Simulation summary

Crystal, Symmetry, System, Method, Remark, Result
InGaS2, "P3m1, trigonal", "2D slab, 1 layer thick", MACE-MPA-0+D3(BJ) (machine-learned potential), -, cleaving energy 0.34 J m-2
WGeSi, "I4mm, tetragonal", "point defect Bi(Ge), substitution level 1/9", rev-vdW-DF2, -, mean density of states in a window of roughly ±0.4 eV centred on E_F 0.218 states/eV per atom
Sn3S5Se, "Cm, monoclinic", "2D slab, 2 monolayers", HSE06@PBE, doubtful, conduction band minimum below the vacuum level 4.92 eV
In2GaAlN4, "Cm, monoclinic", "(010) surface plane, slab thickness = 8.4 Å", DFT (PBE), -, conduction band minimum below the vacuum level 4.51 eV
magnesium cobalt sulfide, "Fd-3m, cubic", "point defect P(S), substitution level 1/16", DFT-LDA, -, calculated largest energy gap near the Fermi level 0.227 eV; calculated energy of the lowest unoccupied state relative to the highest occupied state 0.000 eV
Cs2PtI6, Fm-3m, "(111) surface, 13.0 Å film", DFT (r2SCAN), -, conduction band minimum below the vacuum level 4.67 eV
AgCu3O2, "Cmce, orthorhombic", "(110) surface plane, slab thickness = 4.4 Å", PBEsol+U+D3, "doubtful: the cells may differ in a second way, such as a distortion that only some of them made, so their differences needn't come from the stated change", conduction band minimum below the vacuum level 4.55 eV
ZrWTe8, P422, -, DFT (PBEsol), -, mean density of states in a window of roughly ±0.2 eV centred on E_F 0.281 states/eV per atom
GaBNP, "Pmn2_1, orthorhombic", "point defect Mn(B), substitution level 1/8", DFT (PBEsol), doubtful, calculated largest energy gap near the Fermi level 0.211 eV
Ga5P4As, "R3m, rhombohedral", "(11-20) surface plane, slab thickness = 5.8 Å", PBE+D3, -, conduction band minimum below the vacuum level 4.88 eV
Hf5ZrN6, "P-6m2, hexagonal", "point defect V(Hf)^0 (site 3 of 3), 48-atom host supercell, chemical potentials taken from the elemental phases", DFT (PBE), doubtful, E_f 3.73 eV
InGa, "Pm-3m, cubic", "(110) surface plane, slab thickness = 15.0 Å", DFT (PBEsol), doubtful, mean density of states in a window of roughly ±0.2 eV centred on E_F 0.393 states/eV per atom
InGa2Al3As6, "P1, triclinic", -, HSEsol, -, calculated energy gap 1.46 eV
In3Al3PAs5, "Pmm2, orthorhombic", "point defect V(As)^0 (site 5 of 5), simulation box of 24 atoms", PBE+D3, doubtful, net μ_spin per cell 0.406 μB; max. atomic spin moment m_s 0.090 μB
AuCu3Sn4, "C2/m, monoclinic", "(010) surface plane, slab thickness = 8.4 Å", DFT (r2SCAN), -, workfunction 4.59 eV
PdNiGe, P4/nmm, "(001) surface, 18.6 Å film", DFT (PBEsol), -, surface energy σ 1.27 J m-2